Within mBEEF, Pd2Te3 [R-3m] is found to have a density of states within about 0.4 eV of the Fermi energy of 0.541 states/eV per atom.
A neutral Ti vacancy in Ti3TaC2 [R-3m] (24-atom cell) was studied in HSE06, where its density of states within about 0.4 eV of the Fermi energy equals 0.414 states/eV per atom.